First-principles data

SnSi7C8 [Cm], -1.5% uniaxial strain along [001] | DFT (LDA) | electron band mass 0.35 m_e
sodium lanthanum titanate [Pmm2], under 2.5 GPa pressure | DFT (LDA) (remark: doubtful) | electron band mass 0.57 m_e
Ca<sub>2</sub>TiSnO<sub>6</sub> [P4/mmm] | DFT (PBE) (remark: doubtful) | electron band mass 1.88 m_e
ScCdInO<sub>4</sub> [R3m], under biaxial strain of -2% in the (11-20) plane | DFT (PBEsol) | electron band mass 0.28 m_e
LiHS [Pmc21] | DFT (r2SCAN) | electron band mass 0.49 m_e
HfZrS4 [Pmmn] | DFT (PBEsol) | electron band mass 0.51 m_e
MoSeTe [R3m] | PBE+D3(BJ) | electron band mass 0.53 m_e
InGa<sub>2</sub>AlAs<sub>4</sub> [Cm], +0.75% strain applied along the [001] axis | DFT (LDA) | electron band mass 0.04 m_e
ScInO3 [P63/mmc], on the lattice of ScGaO3 | DFT (r2SCAN) | electron band mass 0.41 m_e
Cd<sub>4</sub>Se<sub>3</sub>Te [Cm], shear strain of +1.12% between the [010] and [100] directions | SCAN | electron band mass 0.08 m_e
Li<sub>2</sub>TiWO<sub>6</sub> [R3] | DFT (PBE) (remark: doubtful) | electron band mass 2.78 m_e
zinc-blende aluminium arsenide [F-43m], under biaxial strain of -0.8% in the (110) plane | DFT (PBE) (remark: doubtful: the result may have an error that comes from the set-up or the analysis) | electron band mass 0.33 m_e [measured: unstrained AlAs (F-43m): electron mass = 0.35 m_e (density-of-states, approximate)]
Ge2HfTiO6 [Fm-3m], on the lattice of Sn2HfTiO6 | TPSS | electron band mass 0.28 m_e
SnSSe [P3m1] | PBE+D3(BJ) | electron band mass 0.31 m_e
MoWS<sub>4</sub> [C2/m], under biaxial strain of -0.5% in the (100) plane | PBE+D3(BJ) (remark: doubtful) | electron band mass 0.55 m_e
AlInO<sub>3</sub> [R-3c] | DFT (PBEsol) | electron band mass 0.28 m_e
yttrium monoaluminate [Imma], under biaxial strain of -1% in the (001) plane | DFT (PBE) | electron band mass 0.80 m_e
SnGe<sub>3</sub>O<sub>8</sub> [Immm], +1.6% strain applied along the [010] axis | DFT (PBEsol) | electron band mass 0.20 m_e
LaHf<sub>2</sub>TaO<sub>8</sub> [I-4] | DFT (PBEsol) (remark: doubtful) | electron band mass 1.52 m_e
HfSnPt<sub>2</sub>S<sub>8</sub> [C2/m], cell parameters taken from TiSnPt<sub>2</sub>S<sub>8</sub> | DFT (PBEsol) | electron band mass 0.35 m_e
Ga<sub>2</sub>AlAs<sub>3</sub> [Imm2], under biaxial strain of -1% in the (001) plane | DFT (PBEsol) | electron band mass 0.06 m_e
WMoS<sub>2</sub>Se<sub>2</sub> [P-6m2] | GFN1-xTB (tight binding) | electron band mass 0.59 m_e
Ca<sub>3</sub>Sn<sub>2</sub>O<sub>7</sub> [Cmcm] | DFT (PBEsol) | electron band mass 0.42 m_e
BaSr2Ti3O9 [P-3m1], +1% biaxial strain in the (0001) plane, other dimensions held | mBJ (remark: doubtful: the result may have an error that comes from the set-up or the analysis) | electron band mass 0.81 m_e
Al<sub>8</sub>C<sub>4</sub>S<sub>3</sub>O [R3m], under biaxial strain of +1% in the (0001) plane | DFT (PBEsol) | electron band mass 0.31 m_e
In3AlPAs3 [P3m1] | DFT (PBEsol) (remark: doubtful: the gap is so narrow that the bands may be inverted) | electron band mass 0.03 m_e
CSi3O8 [C2/m] | DFT (PBEsol) (remark: doubtful: two programs disagree under PBEsol) | electron band mass 0.78 m_e
LiGaGe-type lithium zinc antimonide, under 1.5 GPa pressure | DFT (r2SCAN) (remark: doubtful) | electron band mass 0.14 m_e
In2GaP3 [Imm2], +0.75% uniaxial strain along [100] | PBE+SOC | electron band mass 0.08 m_e
ZnAl2GeN4 [Pm], on the lattice of ZnAl2SnN4 | DFT (PBE) | electron band mass 0.19 m_e
Cu<sub>3</sub>In<sub>2</sub>ScO<sub>6</sub> [P-3m1] | PBEsol+U | electron band mass 0.44 m_e
magnesium monosulfide [P6<sub>3</sub>mc], under biaxial strain of -0.75% in the (11-20) plane | DFT (PBEsol) | electron band mass 0.25 m_e